Computed values

Compound  Case  Theory  Remark  Result
reaction of the silicon oxynitride model cluster Si(NH2)3-OSiH3 with aqueous HF2⁻ to break the Si–O bond  3 additional explicit water molecules, 1 M etchant, associative mechanism  PBE0-D3(BJ)/SMD//B3LYP-D4  this method missed its lab check  Gibbs free energy of the reactant complex relative to the separated reactants at 25 °C 16.1 kJ mol⁻¹; free energy of the Si–F bond-forming transition state TS1 relative to the isolated reactants at 25 °C 35.2 kJ mol⁻¹; G_rel of the 1st intermediate (adduct, T = 25 °C, referenced to separated reactants) -27.1 kJ mol⁻¹; Gibbs free energy of TS2 (2 H transfers) relative to the separated reactants at 25 °C 28.7 kJ mol⁻¹; G(INT2, adduct) − G(separated reactants) at 25 °C 28.4 kJ mol⁻¹; Gibbs free energy of TS3 (Si-O bond cleavage and H transfer) relative to the separated reactants at 25 °C 52.6 kJ mol⁻¹
aqueous Ge-Si scission with F⁻ as the etching species (Ge(GeH3)2(OH)-SiH3 cluster for SiGe)  adduct-free direct pathway, 1 M etchant, 3 added explicit waters  ωB97M-V/SMD//B3LYP-D4  this method missed its lab check  Gibbs free energy of the reactant complex relative to the separated reactants at 25 °C 27.0 kJ mol⁻¹; ΔG(INT) relative to isolated reactants (bond cleaved, new group on central atom, T = 25 °C) 132.2 kJ mol⁻¹; ΔG‡(TS2, H transfer) measured from the separated reactants at 25 °C 141.0 kJ mol⁻¹; Gibbs free energy change from the separated reactants to the product complex at 25 °C 39.4 kJ mol⁻¹
aqueous Sc-N scission with F⁻ as the etching species (Sc(OH)2(H2O)-NHSc(OH)2(H2O) cluster for ScN)  3 additional explicit water molecules, 1 M etchant, pathway in which the metal first binds the incoming group  ωB97M-V/SMD//B3LYP-D4  this method missed its lab check; includes the metal's uptake of water; the metal may hold too few waters; forms with a further bridge, which can be much lower, were left out  Gibbs free energy of the reactant complex relative to the separated reactants at 25 °C -30.5 kJ mol⁻¹; free energy of the Sc–F bond-forming transition state TS1 relative to the isolated reactants at 25 °C -9.4 kJ mol⁻¹; free energy at 25 °C of the intermediate with the bond unbroken and a new non-aqua ligand on the metal centre, relative to the isolated reactants -76.0 kJ mol⁻¹; free energy of the second transition state (Sc–N bond breaking and hydrogen transfer) with respect to the isolated reactants at 25 °C -28.9 kJ mol⁻¹; Gibbs free energy change from the separated reactants to the product complex at 25 °C -108.5 kJ mol⁻¹
aqueous Si-O scission with HF2⁻ as the etching species (Si(OH)3-OSiH3 cluster for SiO2)  3 additional explicit water molecules, 1 M etchant, associative mechanism  ωB97M-V/SMD//B3LYP-D4  this method missed its lab check  Gibbs free energy of the reactant complex relative to the separated reactants at 25 °C 18.8 kJ mol⁻¹; ΔG‡(TS1) vs. separated reactants (Si–F formation + H transfer, 25 °C) 44.5 kJ mol⁻¹; ΔG of the adduct intermediate with respect to the separate reactants at 25 °C 29.7 kJ mol⁻¹; free energy of the second transition state (Si–O bond breaking and hydrogen transfer) with respect to the isolated reactants at 25 °C 39.1 kJ mol⁻¹; Gibbs free energy change from the separated reactants to the product complex at 25 °C 7.1 kJ mol⁻¹
the aqueous oxidation of the Si-Si bond of Si(OH)-Si across the dimer of a nine-atom cage cut from Si(100) and capped with H (a cluster model of silicon) by H2O2  3 further explicit waters, etchant at 1 mol/L, multistep oxidation  r2SCAN-D4/SMD//B3LYP-D4  this method missed its lab check  Gibbs free energy of the reactant complex relative to the separated reactants at 25 °C 16.8 kJ mol⁻¹; ΔG of the adduct intermediate with respect to the separate reactants at 25 °C 60.7 kJ mol⁻¹; G_rel of TS2 (Si–O formation, Si–Si and O–O scission, 2 × H transfer, 25 °C, zero at isolated reactants) 48.5 kJ mol⁻¹; Gibbs free energy change from the separated reactants to the product complex at 25 °C -482.7 kJ mol⁻¹
aqueous cleavage of the Sn-O bond of Sn(OH)3-OZn(OH)(H2O)2 (a cluster model of an oxide of In, Ga, Zn or Sn, such as IGZO or ITO) by oxalic acid  3 further explicit waters, etchant at 1 mol/L  ωB97M-V/SMD//B3LYP-D4  this method missed its lab check; includes the metal's uptake of water; the metal may hold too few waters; forms with a further bridge, which can be much lower, were left out  Gibbs free energy of the reactant complex relative to the separated reactants at 25 °C -58.8 kJ mol⁻¹; Gibbs free energy change from the separated reactants to the product complex at 25 °C -135.2 kJ mol⁻¹
the aqueous cleavage of the In-O bond of In(OH)F(H2O)-OIn(OH)2(H2O) (a cluster model of In2O3) by F⁻  3 further explicit waters, etchant at 1 mol/L, a path on which the metal first binds the new group  ωB97M-V/C-PCM//B3LYP-D4  this method missed its lab check; includes the metal's uptake of water; the metal may hold too few waters; forms with a further bridge, which can be much lower, were left out  Gibbs free energy of the reactant complex relative to the separated reactants at 25 °C -76.3 kJ mol⁻¹; free energy of the In–F bond-forming transition state TS1 relative to the isolated reactants at 25 °C -55.7 kJ mol⁻¹; free energy at 25 °C of the intermediate with the bond unbroken and a new non-aqua ligand on the metal centre, relative to the isolated reactants -101.7 kJ mol⁻¹; Gibbs free energy change from the separated reactants to the product complex at 25 °C -54.6 kJ mol⁻¹
aqueous Si-O scission with H2PO4⁻ as the etching species (Si(OSiH3)2(OH)-OSiH3 cluster for SiO2)  3 additional explicit water molecules, 1 M etchant, associative mechanism  ωB97M-V/C-PCM//B3LYP-D4  this method missed its lab check  Gibbs free energy of the reactant complex relative to the separated reactants at 25 °C 6.3 kJ mol⁻¹; free energy of the Si–O bond-forming transition state TS1 relative to the isolated reactants at 25 °C 34.6 kJ mol⁻¹; ΔG of the adduct intermediate with respect to the separate reactants at 25 °C 22.9 kJ mol⁻¹; free energy of the second transition state (Si–O bond breaking and hydrogen transfer) with respect to the isolated reactants at 25 °C 53.3 kJ mol⁻¹; Gibbs free energy change from the separated reactants to the product complex at 25 °C 20.2 kJ mol⁻¹
the aqueous cleavage of the Si-O bond of Si(OH)3-OSiH3 (a cluster model of SiO2) by F⁻  1 further explicit water, etchant at 1 mol/L, associative path  ωB97M-V/C-PCM//B3LYP-D4  this method missed its lab check; with so few waters the separated reactants lie too high, so the etchant seems too reactive  Gibbs free energy of the reactant complex relative to the separated reactants at 25 °C -20.5 kJ mol⁻¹; free energy of the Si–F bond-forming transition state TS1 relative to the isolated reactants at 25 °C 2.5 kJ mol⁻¹; ΔG of the adduct intermediate with respect to the separate reactants at 25 °C -16.7 kJ mol⁻¹; Gibbs free energy change ΔG on going from the separated reactants to the second TS (Si–O scission) at 25 °C 17.9 kJ mol⁻¹; Gibbs free energy change from the separated reactants to the product complex at 25 °C -0.4 kJ mol⁻¹
aqueous cleavage of the Si-O bond of Si(CH3)-O at a corner of the cage Si4O6, whose other corners bear H (a cluster model of a low-k organosilicate) by OH⁻  3 additional explicit water molecules, 1 M etchant, associative mechanism  ωB97M-V/SMD//B3LYP-D4  this method missed its lab check  Gibbs free energy of the reactant complex relative to the separated reactants at 25 °C 39.6 kJ mol⁻¹; free energy of the Si–O bond-forming transition state TS1 relative to the isolated reactants at 25 °C 51.5 kJ mol⁻¹; ΔG of the adduct intermediate with respect to the separate reactants at 25 °C 2.7 kJ mol⁻¹; Gibbs free energy change ΔG on going from the separated reactants to the second TS (Si–O scission) at 25 °C 5.0 kJ mol⁻¹; Gibbs free energy change from the separated reactants to the product complex at 25 °C -78.6 kJ mol⁻¹
cleavage of the Si–O bond by HF in water for the SiF3-OSiH3 cluster model of SiO2  3 additional explicit water molecules, 1 M etchant, associative mechanism  ωB97M-V/SMD//B3LYP-D4  this method missed its lab check  Gibbs free energy of the reactant complex relative to the separated reactants at 25 °C 23.2 kJ mol⁻¹; ΔG(separated reactants → TS1) for Si-F formation with 2 H transfers at 25 °C 33.7 kJ mol⁻¹; G_rel of the 1st intermediate (adduct, T = 25 °C, referenced to separated reactants) -0.6 kJ mol⁻¹; relative Gibbs energy of TS2 (Si-O formation and H transfer, 25 °C, separated reactants = 0) 20.6 kJ mol⁻¹; G(INT2, adduct) − G(separated reactants) at 25 °C 8.8 kJ mol⁻¹; free energy of adduct intermediate IM3 with respect to the isolated reactants at 25 °C -2.7 kJ mol⁻¹
breaking of the Si-N bond of the SiN_x model cluster Si(OH)3-NH2 by the H3PO4/H3O⁺ pair in water  with 3 extra water molecules treated explicitly, 1 mol L⁻¹ preassembled etchant, via an associative pathway  ωB97M-V/C-PCM//B3LYP-D4  this method missed its lab check  Gibbs free energy of the reactant complex relative to the separated reactants at 25 °C -15.2 kJ mol⁻¹; free energy of the Si–O bond-forming transition state TS1 relative to the isolated reactants at 25 °C -13.4 kJ mol⁻¹; ΔG of the adduct intermediate with respect to the separate reactants at 25 °C -42.1 kJ mol⁻¹; free energy of the second transition state (Si–N bond breaking and hydrogen transfer) with respect to the isolated reactants at 25 °C -24.5 kJ mol⁻¹; Gibbs free energy change from the separated reactants to the product complex at 25 °C -105.7 kJ mol⁻¹
aqueous cleavage of the Ti-N bond of Ti(OH)3-NHTi(OH)3 (a cluster model of the oxidised surface of a nitride of Ti) by two HF  pathway with the new ligand coordinating to the metal first, 3 additional explicit waters, preformed etchant complex at 1 mol/L  PBE0-D3(BJ)/SMD//B3LYP-D4  this method missed its lab check; includes the metal's uptake of water; the metal may hold too few waters; forms with a further bridge, which can be much lower, were left out  Gibbs free energy of the reactant complex relative to the separated reactants at 25 °C -26.6 kJ mol⁻¹; ΔG‡(TS1) vs. separated reactants (Ti–F formation + H transfer, 25 °C) -18.0 kJ mol⁻¹; G(first intermediate) − G(separated reactants) at 25 °C (intermediate with the bond intact and a new non-water group on the metal) -60.2 kJ mol⁻¹; ΔG‡(TS2) with respect to the separated reactants for Ti–F bond formation at 25 °C -43.1 kJ mol⁻¹; ΔG of the second intermediate vs. separated reactants (bond intact, new ligand other than H2O on the metal, 25 °C) -87.3 kJ mol⁻¹; Gibbs free energy change from the separated reactants to the product complex at 25 °C -128.4 kJ mol⁻¹
H3PO4-assisted hydrolysis of the Si–N bond in the silicon oxynitride cluster model Si(OSiH3)3-NHSiH3 in aqueous solution  3 additional explicit water molecules, 1 M etchant, associative mechanism  PBE0-D3(BJ)/SMD//B3LYP-D4  this method missed its lab check  Gibbs free energy of the reactant complex relative to the separated reactants at 25 °C 22.8 kJ mol⁻¹; free energy of the Si–O bond-forming transition state TS1 relative to the isolated reactants at 25 °C 67.7 kJ mol⁻¹; G_rel of the 1st intermediate (adduct, T = 25 °C, referenced to separated reactants) 46.9 kJ mol⁻¹; ΔG‡(TS2, H transfer) measured from the separated reactants at 25 °C 47.5 kJ mol⁻¹; G(INT2, adduct) − G(separated reactants) at 25 °C 20.1 kJ mol⁻¹; free energy at 25 °C of the third activated complex (cleavage of the Si-N bond) with the separated reactants taken as zero 31.9 kJ mol⁻¹
aqueous reaction in which H3PO4 breaks the Ge-Ge bond of the Ge model cluster GeH2(GeH3)-GeH3  adduct-free direct pathway, 1 M etchant, 3 added explicit waters  LC-ωPBE-D3(BJ)/SMD//B3LYP-D4  this method missed its lab check  Gibbs free energy of the reactant complex relative to the separated reactants at 25 °C 28.3 kJ mol⁻¹; free energy of the first transition state (Ge–O bond formation, Ge–Ge bond breaking and hydrogen transfer) with respect to the isolated reactants at 25 °C 180.6 kJ mol⁻¹; ΔG(INT) relative to isolated reactants (bond cleaved, new group on central atom, T = 25 °C) 172.7 kJ mol⁻¹; Gibbs free energy change from the separated reactants to the product complex at 25 °C 28.9 kJ mol⁻¹
aqueous cleavage of the Si-O bond of Si(OCH3)2(CH=CH2)-OCH3 by OH⁻  3 additional explicit water molecules, 1 M etchant, associative mechanism  LC-ωPBE-D3(BJ)/SMD//B3LYP-D4  this method missed its lab check  Gibbs free energy of the reactant complex relative to the separated reactants at 25 °C 38.8 kJ mol⁻¹; free energy of the Si–O bond-forming transition state TS1 relative to the isolated reactants at 25 °C 77.2 kJ mol⁻¹; ΔG of the adduct intermediate with respect to the separate reactants at 25 °C 28.1 kJ mol⁻¹; free energy of the second transition state (Si–O bond breaking and hydrogen transfer) with respect to the isolated reactants at 25 °C 47.9 kJ mol⁻¹; Gibbs free energy change from the separated reactants to the product complex at 25 °C -10.1 kJ mol⁻¹